| Formula | Case | Method | Remark | Total ionization cross section at an incident electron energy of 10 eV [Å²] | Total ionization cross section at an incident electron energy of 12 eV [Å²] | Total ionization cross section at an incident electron energy of 15 eV [Å²] | Total ionization cross section at an incident electron energy of 20 eV [Å²] | Total ionization cross section at an incident electron energy of 30 eV [Å²] | Total ionization cross section at an incident electron energy of 50 eV [Å²] |
|---|---|---|---|---|---|---|---|---|---|
| gaseous MoBr(CO)4 | name: bromotetracarbonylmolybdenum | binary-encounter-Bethe (BEB) theory on G0W0 levels//ωB97X-D3(BJ) | not checked against measurements | 0.549 | 1.82 | 3.98 | 8.12 | 14.7 | 20.2 |
| gaseous SeH(NiPr2) | name: (diisopropylamido)hydridoselenium | binary-encounter-Bethe (BEB) theory on Hartree-Fock orbitals with an ωB97M-V threshold | not checked against measurements | 0.509 | 1.30 | 3.27 | 8.19 | 15.4 | 21.4 |